Calculated properties

As2Te2S in R-3m was studied in r2SCAN+D4, where its theoretical density equals 5.63 g/cm³ and its decomposition energy ΔEd (compound minus competing phases) equals 35 meV atom⁻¹.
Ti3GeO8 in C222 was studied in r²SCAN, where its static relative permittivity equals 27.7.
Within r²SCAN, orthorhombic InS in Pnnm is found to have an optical dielectric constant calculated with r2SCAN of 8.48.
Within r²SCAN, the (010) face of Co5Mg2B4 in Pbam is found to have an E_surf of 1.85 J m⁻².
Within HSE06, GeAs2S6 in R3 is found to have a hole Fermi surface complexity factor (HSE06) of 6.0, a mh* in the lightest direction (HSE06) of 1.47 m_0, a largest eigenvalue of the HSE06 hole effective mass tensor of 2.07 m_0, a smallest HSE06 direct gap between the top two valence bands near the band edge of 0.35 eV, an assured valence-band Fermi surface complexity factor Nv*K* from HSE06 of 5.7 and an assured hole DOS mass mdh calculated with the HSE06 hybrid functional of 4.60 m_0.
V2ThHgO8 in I-4m2 was studied in HSE06, where its calculated Eg equals 4.12 eV.
Within AMSET without the carriers' screening of phonons (r2SCAN's bands fitted to HSE06's, with spin-orbit coupling), ZnSrOSe in P63mc is found to have a μp at 600 K from AMSET of 7 cm²/(V s), a peak thermoelectric power factor (PF) for holes calculated with AMSET at 600 K of 4.0 μW/(cm K²), a p-type Seebeck coefficient S (10¹⁹ cm⁻³, 600 K, AMSET) of 355 μV K⁻¹, a figure of merit zT at 600 K and optimal hole doping, using an assumed value of κl of 0.16, a hole mobility μh at 600 K along the second-highest-mobility axis (AMSET) of 10 cm²/(V s) and an inverse hole lifetime due to polar phonons in the impurity-free crystal at 600 K of 314.8 per ps.
GaSr4Si3 in Pmm2 was studied in PBEsol, where its V/N equals 27.6 Å³ per atom.